We ran r2SCAN on MnRuBi3P in Pm (remark: not the ground state) and found that its density is 9.601 g/cc, its mean distance to the closest neighbouring atom is 2.561 Å, its length of lattice vector a is 5.961 Å, its b-axis length is 3.387 Å, its c is 6.975 Å and its ∠(a, c) of the conventional cell is 91.94 degrees.

When the (0001) face of SrAg₂S₂ in P3̄m1, no. 164 (20.7 Å film) is calculated with PBEsol, the E_vac − E_VBM is 4.63 eV.